DFT (r2SCAN) run on Y2PtSi [P21/m] finished: shortest distance between two atoms = 2.668 Å
hybrid DFT (HSE06) run on LiLa2SbO6 [P21/c] finished: shortest distance between two atoms = 1.976 Å
hybrid DFT (HSE06) run on monoclinic CaCoTeO₅ [C2/c] finished: shortest distance between two atoms = 1.876 Å
DFT (r2SCAN) run on monoclinic Pd₃Ag₂Sn [P2/m] finished: shortest distance between two atoms = 2.714 Å
DFT (r2SCAN) run on TaPd3 [P21/m] finished: shortest distance between two atoms = 2.719 Å
DFT (r2SCAN) run on monoclinic CaGa₄ [C2/m] finished: shortest distance between two atoms = 2.462 Å
DFT (r2SCAN) run on Pd2AuCu2 [C2/m] finished: shortest distance between two atoms = 2.596 Å
hybrid DFT (HSE06) run on Na2ZrTeO6 [R-3], (11-20) surface, 5.5 Å film (remark: doubtful: two programs disagree under PBEsol) finished: shortest distance between two atoms = 1.826 Å